Computed values

Q: What does r2SCAN+rVV10 give for Sr4Ga8Ge15(103) surface (space group I-42m, tetragonal) (remark: perhaps lowered by a distortion)?
A: The surface energy is 1.05 J/m².